According to HISS, N at the C position (N_C) in V₃SiC in Cmcm (1 in 6) has a DOS within ~0.4 eV of EF of 0.381 states/eV per atom.

At the r2SCAN+rVV10 level, a neutral missing Mn atom (V_Mn) (site 1 of 2) in Mn₄GeS₈ in R3̄m (26-atom cell) shows a DOS within ~0.4 eV of EF of 0.266 states/eV per atom, a spin polarization ratio near the Fermi energy of 48.56 %, a net spin magnetisation per cell of 21.31 μ_B and a highest spin moment of any atom of 4.085 μ_B.

At the r²SCAN level, Hf substituting for Nb (14-fold site) in Ti2Nb5Mo in I4/mmm (1 in 20) shows a DOS within ~0.4 eV of EF of 1.383 states/eV per atom.

At the HSE06 level, the neutral Mg self-interstitial (Mgᵢ) in Mg₁₄GaSn in Amm2 (32-atom cell) shows a DOS within ~0.4 eV of EF of 0.340 states/eV per atom.

At the HSE06 level, Ti4GeN3 in P63/mmc shows a DOS within ~0.4 eV of EF of 0.363 states/eV per atom.

According to HSE12s, Au₂Cu₄Sn₃Bi₃ in P3m1 has a DOS within ~0.4 eV of EF of 0.372 states/eV per atom.

At the MS0 level, Mn at the W position (Mn_W) in D019 WIr₃ (25% Mn) shows a DOS within ~0.4 eV of EF of 0.560 states/eV per atom, a spin polarization ratio near the Fermi energy of 30.66 %, a net spin magnetisation per cell of 3.514 μ_B and a highest spin moment of any atom of 3.572 μ_B.

At the PBEsol level, Fe substituting for Mo (site 3 of 4) in Hf2Mo2C3Si in P3m1 (8.33% Fe) shows a DOS within ~0.4 eV of EF of 0.407 states/eV per atom.

According to HSE12s, VRhAs in Pnma has a DOS within ~0.4 eV of EF of 0.371 states/eV per atom, a spin polarization ratio near the Fermi energy of -14.91 % and a highest spin moment of any atom of 2.287 μ_B.

At the r²SCAN level, AgAuSn₂ in Pnnm shows a DOS within ~0.4 eV of EF of 0.335 states/eV per atom and an enthalpy of mixing ΔH_mix from the P63/mmc end members AuSn and AgSn of -12.81 meV/atom.

At the PBEsol level, Au at the Ag position (Au_Ag) in La₂AgCu₃Al₄ in P4̄m2 (1 in 4) shows a DOS within ~0.4 eV of EF of 0.651 states/eV per atom.

At the HSEsol level, W4Mn3Cr5Ge2Si2 in Fmm2 shows a DOS within ~0.4 eV of EF of 0.377 states/eV per atom, a spin polarization ratio near the Fermi energy of 10.07 % and a highest spin moment of any atom of 3.456 μ_B.

According to LDA, BaCaRu₃O₁₀ in Cm has a DOS within ~0.4 eV of EF of 0.631 states/eV per atom and a highest spin moment of any atom of 0.001 μ_B.

At the BLYP level, La at the Ba position (La_Ba) (14-fold site) in Ba₃Ag₂ in R3̄ (1 in 18) shows a DOS within ~0.4 eV of EF of 0.946 states/eV per atom.

At the TM level, a neutral missing Ca atom (V_Ca) in CaMg₂LaAg₄ in R3̄m (32-atom cell) shows a DOS within ~0.4 eV of EF of 0.581 states/eV per atom.

At the LDA level, Pt substituting for Pd in Ca3Pd4Al4 in I-42m (1 in 12) shows a DOS within ~0.4 eV of EF of 0.479 states/eV per atom.